First-principles data

PBEsol predicts that WRb₂Cl₆ (Fm3̄m) has a ΔHf of -1.5 eV atom⁻¹. In experiments on it, the formation enthalpy is -1429 kJ/mol (single crystal, 298 K).

MACE-MPA-0 (machine-learned potential) gives AlGaScN₃ (Imm2) a Hill shear modulus of 106.7 GPa and a Young's modulus (Voigt–Reuss–Hill average) of 274.4 GPa.

PET-OMat-S (machine-learned potential) gives GaCo₂Nb (P4/mmm) (remark: without LO-TO splitting) an ω_max(Γ) of 229 cm-1.

LDA predicts that a sheet of AuCl (gold(I) chloride) (fixed AuBr cell) has a hole effective mass (harmonic mean over directions) of 0.543 mₑ.

r2SCAN+D3(BJ) predicts that VOCl (vanadium(III) oxychloride) (Pmmn) ((001) in-plane biaxial strain of +2.25%, no out-of-plane cell relaxation) has a max. atomic spin moment ms of 1.545 μB, a strain energy of 10.77 meV per atom and an average in-plane stress (tensile positive) of 4.515 GPa. Experiment gives unstrained VOCl (orthorhombic, Pmmn) an ordered moment of 1.48 μB (for V, 4 K).

MACE-MPA-0 (machine-learned potential) gives CuAu-ordered GaP₀.₅As₀.₅ (P4̄m2) ((001) in-plane biaxial strain of +1.6%, no out-of-plane cell relaxation) a strain energy of 5.904 meV per atom and an average in-plane stress (tensile positive) of 2.555 GPa.

PBE+D3(BJ) predicts that h-BN-type magnesium oxide has a computed smallest direct gap of 3.426 eV. Measurements on MgO (magnesia, Fm-3m) find a band gap of 7.8 eV.

PBE gives Pb₅C₃Ge₂ (R3m) (under 3 GPa pressure) a ΔV/V0 of -5.929 %.